DFT results

crystal  space group  system  functional  result  observed
cubic Ag2O  Pn-3m  +1.2% shear strain between [001] and [110]  MACE-MPA-0+D3(BJ) (machine-learned potential)  lowest q = 0 optical phonon frequency ν_opt (minus sign if imaginary) 27.06 1/cm  -
InSbSe2Te  R3m  -  SevenNet-l3i5+D3(BJ) (machine-learned potential)  lowest q = 0 optical phonon frequency ν_opt (minus sign if imaginary) 48.50 1/cm  -
1T-RhTe2  P-3m1  -  GGA-PBE  lowest q = 0 optical phonon frequency ν_opt (minus sign if imaginary) 109.6 1/cm  -
ordered Mg0.5Cd1.5CuO3  P3m1  -  SevenNet-l3i5 (machine-learned potential)  lowest q = 0 optical phonon frequency ν_opt (minus sign if imaginary) -36.17 1/cm  -
L12 TiPt3  Pm-3m  -  GGA-PBE  lowest q = 0 optical phonon frequency ν_opt (minus sign if imaginary) 98.24 1/cm  -
SnAs2Te4  I-4m2  -  PET-OMAD-S (machine-learned potential)  lowest q = 0 optical phonon frequency ν_opt (minus sign if imaginary) -105.6 1/cm  -
ordered Ge0.25Si0.75O2  Immm  +1.5% biaxial strain in the (001) plane, other dimensions held  GGA-PBEsol  lowest q = 0 optical phonon frequency ν_opt (minus sign if imaginary) 212.2 1/cm; average high-frequency dielectric constant 3.738; long-wavelength index of refraction (isotropic average) 1.933  -
Cd6S4TeSe  R3  -  Stillinger-Weber (force field)  lowest q = 0 optical phonon frequency ν_opt (minus sign if imaginary) 81.60 1/cm  -
alpha-Ta2C  P-3m1  +2% biaxial strain in the (0001) plane, other dimensions held  GGA-PBE  lowest q = 0 optical phonon frequency ν_opt (minus sign if imaginary) 115.1 1/cm  -
ordered Si2.5Ge0.5C2  P3m1  -  GGA-PBEsol  lowest q = 0 optical phonon frequency ν_opt (minus sign if imaginary) 33.62 1/cm  -
AlScHf2O7  C2  -  MACE-MPA-0+D3(BJ) (machine-learned potential)  lowest q = 0 optical phonon frequency ν_opt (minus sign if imaginary) 114.4 1/cm  -
Ga2AlNAs2  I-4m2  -  PET-OMAD-S (machine-learned potential)  lowest q = 0 optical phonon frequency ν_opt (minus sign if imaginary) 72.88 1/cm  -
B6P  R-3m  -2% biaxial strain in the (10-10) plane  GGA-PBEsol  lowest q = 0 optical phonon frequency ν_opt (minus sign if imaginary) 323.5 1/cm; average high-frequency dielectric constant 7.630; long-wavelength index of refraction (isotropic average) 2.762  unstrained B6P (R-3m): refractive index = 2.8 (at 589 nm, in the basal plane, 300 K)
MgInAlO4  R3m  -  GGA-PBE  lowest q = 0 optical phonon frequency ν_opt (minus sign if imaginary) 117.7 1/cm; average high-frequency dielectric constant 3.640; long-wavelength index of refraction (isotropic average) 1.908; optical anisotropy Δn (ne − no) -0.092  -
YSc2InN4  I-4m2  -  DFT-LDA  lowest q = 0 optical phonon frequency ν_opt (minus sign if imaginary) 138.0 1/cm  -
Mn3Co3Ga2  R-3m  -  MACE-MPA-0 (machine-learned potential)  lowest q = 0 optical phonon frequency ν_opt (minus sign if imaginary) 88.11 1/cm  -